the gas-phase protolysis MoI4 + HCl → MoClI3 + HI; CCSD(T)//ωB97X-D3(BJ) (remark: the same calculation in ωB97M-V missed its lab check on transition metals' reaction enthalpies); molar reaction enthalpy ΔrH at T = 298 K: 17.1 kJ mol⁻¹
OH⁻ attack on a SiH₂F-GeH₃ cluster representing SiGe with Si–Ge bond rupture in aqueous medium, 3 additional explicit water molecules, 1 M etchant, associative mechanism; ωB97M-V/C-PCM//B3LYP-D4 (remark: this method missed its lab check; the change with temperature is unreliable; rough, as its top isn't a saddle; ωB97M-V's barriers for Ge and SiGe are far above those from measured etch rates); log10(k_Eyring/s⁻¹) per bond at 80 °C with 1 mol/L etchant: 5.8
hydroxylated monoclinic HfO₂(1̄11) with 2.3 terminal and 2.3 bridging OH/nm², reaction O-H* + SiMe3(NHSiMe3) → O-SiMe3* + SiMe3(NH2) (first ligand exchange), 1.31 nm² surface cell; HSE06-D3(BJ)//r²SCAN+rVV10 (remark: r2SCAN+rVV10 missed its lab check on barriers; a higher saddle may lie on the way; other bonds change too; the barrier may be largely the molecule's release from another site); ETS relative to separated reactants: -0.63 eV; barrier for the back reaction of the adsorbed products: 1.78 eV; ΔE‡_overall, largest rise from any state to a subsequent one, desorption step included: 1.41 eV
layered hexagonal AlN co-doped with 16.7 cat% Mg and 16.7 cat% Ti, held flat, in-plane cell vectors of the wurtzite phase's (0001) plane scaled by +3% biaxial strain, one special quasi-random Al₃₂Mg₈Ti₈N₄₈ cell; DFT-PBEsol (remark: not checked against measurements); unit-cell parameter a: 3.289 Å; c: 4.276 Å
Ta(NtBu)(NEt2)3 adsorbed on hydroxylated wurtzite ZnO(0001), with 5.6 bridging OH per nm², molecularly adsorbed at 0.69 per nm²; r²SCAN+rVV10 (remark: not checked against measurements; partly dissociated, with a bond stretched by over 18%; the slab has an unscreened polarization field; a bond of the surface opens); ΔE_ads (negative means binding): -2.35 eV
non-crystalline SiO₂ having 1.4 free OH groups per nm² of surface, one impact of a neutral 50 eV Ar atom, incident along the normal, aimed at a point 0.1 Å from the highest Si atom, on a line that passes 1.28 Å from O at the top and 1.96 Å from H 0.1 Å above the top, slab at 0 K, depths below the host's highest atom, negative above it; r²SCAN molecular dynamics (remark: one trajectory, not a mean; a learned potential made the glass); substrate kinetic energy Ek at 32.6 fs: 31.64 eV; substrate kinetic energy Ek at 49.2 fs: 23.82 eV; substrate kinetic energy Ek at 64.8 fs: 21.66 eV; substrate kinetic energy Ek at 79.8 fs: 17.28 eV; substrate kinetic energy Ek at 121.1 fs: 13.11 eV; substrate kinetic energy Ek at 365.2 fs: 10.30 eV
amorphous oxide with a metal composition of In:Ga:Zn = 1:3:6, O atom (bonded to 2 Ga and 2 Zn; 3.44 Å from the defect) at an O vacancy holding one H (charge +1; as H on metal; the missing O was bonded to 1 Ga and 3 Zn; nearest metals Zn at 1.6 Å, Ga at 2.3 Å, Zn at 2.5 Å, Ga at 3.0 Å and Zn at 3.2 Å); DFT (r2SCAN) (remark: not checked against measurements; a learned potential made the glass; without the cell's charged background, about 0.2 eV higher per unit of positive charge; with the core hole its sign may differ); initial-state oxygen 1s core-electron binding energy minus its mean value in the film without defects: 0.42 eV; O 1s binding energy shift without final-state effects, relative to the same atom in the absence of the defect: -0.06 eV
hafnium diboride in P6/mmm, no. 191, iron incorporated on the boron sublattice; optB86b-vdW on r²SCAN geometries (remark: not checked against measurements; may not be converged with the cell's size); heat of solution of iron (references: bulk Fe and bulk B): 3.93 eV
diamond cubic elemental silicon, substitutional zinc adjacent to substitutional carbon, minimum-energy configuration at every charge state; hybrid DFT (HSE06); change in charged-state formation energy at EF = VBM, q = -1, hydrostatic ΔV/V = -1.5%: -205 meV; change in charged-state formation energy at EF = VBM, q = -1, hydrostatic ΔV/V = +1.5%: 192 meV; E_f(ε) − E_f(0) for charge state q = -1 with EF at the VBM, biaxial strain ε = -2% in the (001) plane, most favorable orientation: -563 meV; E_f(ε) − E_f(0) for charge state q = -1 with EF at the VBM, biaxial strain ε = +2% in the (001) plane, most favorable orientation: 58 meV; strain-induced shift in formation energy for the lowest-energy defect orientation, uniaxial stress along [110], -1% strain, q = -1, EF = E_VBM: -227 meV; strain-induced shift in formation energy for the lowest-energy defect orientation, uniaxial stress along [110], +1% strain, q = -1, EF = E_VBM: 9 meV
(110) surface of germanium with one H atop every top-layer Ge atom, etch step (*Ge)(*GeH)2GeI + I2(g) → (*Ge)(*GeH)GeI2 + *GeHI (I2 breaking the Ge-Ge chain bond), 1.36 nm² surface cell; HSE06-D3(BJ)//r²SCAN+rVV10 (remark: not checked against measurements); reaction energy relative to the separated reactants, at the most favorable site found: 0.70 eV
reaction Si3H8* + F* → SiH3SiH2SiH2* + HF* on Ru/Si-terminated CsCl-type RuSi(110) precovered with 12.3 F per nm², surface cell area 0.97 nm²; harmonic transition-state theory on r²SCAN+rVV10//rev-vdW-DF2 (remark: the same calculation in rev-vdW-DF2 missed its lab check on clean surfaces' barriers; the surface itself rearranges; the layer rearranges into a lower form than its reference; an adsorbed state may be short-lived; it may split as it lands; the layer has a lower arrangement that the search missed; the barrier may be too high, as the path starts above the reactants' lowest state; may include a further rebuilding of the surface); log10 of the forward reaction rate per site in s⁻¹ at unit coverages and 200 °C: 1.7; log10 of the forward reaction rate per site in s⁻¹ at unit coverages and 300 °C: 3.4; log10 of the forward reaction rate per site in s⁻¹ at unit coverages and 400 °C: 4.5
titanium(IV) carbide in Fm3̄m, no. 225, yttrium impurity atoms dissolved, chemical potentials bounded by the elemental phases or spontaneous vacancy formation, competing compounds not considered; DFT (r2SCAN) (remark: this method missed its lab check; this route is in doubt); equilibrium Ea for Ti-vacancy-assisted diffusion from the ground-state site, Ti-rich: 9.56 eV; equilibrium activation energy for diffusion by the Ti vacancy mechanism, relative to its most stable site (C-rich limit): 8.76 eV
α-aluminum(III) oxide, interstitial tantalum, charge -1, spin 1, about C1 symmetry, nucleus: Al with 4 O at 1.81 to 1.91 Å, 2.34 Å from the atom with the most spin; DD-PBE0 on HSE06 geometries (remark: this charge is never the stable one; the ground state is unsure; the isotropic part lacks core polarization); ²⁷Al isotropic hyperfine coupling constant: -31.9 MHz; ²⁷Al dipolar hyperfine coupling b (A∥ = a_iso + 2b): -1.25 MHz
gaseous Sc(OEt)3, name: triethoxoscandium; ωB97X-D3(BJ); r(Sc-O) (center to ligand): 1.879 Å; smallest O–Sc–O bond angle: 118 °; maximum bond angle θ(O-Sc-O): 121 °
clean (111) surface of platinum, surface Pt atom (bonded to 9 Pt, and to Cl of the adsorbate; level with the adsorbate-free surface's top heavy atom; one of 3 alike) beside reacted Si2Cl6 (split into Cl3Si (on Pt), Cl2Si (on Pt) and Cl (on Pt)), adsorption density 0.94 nm⁻²; r²SCAN+rVV10 (remark: other products may be lower); d_min(Pt–Pt): 2.69 Å; longest Pt–Pt bond: 2.97 Å; d(Pt–Cl_ads): 2.46 Å
reaction Ni(Me-amd)2* → Ni(Me-amd)* + Me-amd* on Ni/Si-terminated NiSi(111) precovered with 2.6 H per nm², 1.54 nm² cell, Me-amd: N,N'-dimethylacetamidinate; harmonic transition-state theory on rev-vdW-DF2 (remark: this method missed its lab check on clean surfaces' barriers; the saddle has no imaginary mode on a rigid slab; may be too fast, as any rise to the separated fragments isn't counted); log10 of the forward rate constant in s⁻¹ at 200 °C: 9.5; log10 of the forward rate constant in s⁻¹ at 300 °C: 10.1; log10 of the forward rate constant in s⁻¹ at 400 °C: 10.5; log10 of the reactive uptake coefficient at 300 °C, excluding site blocking by the layer: 0.0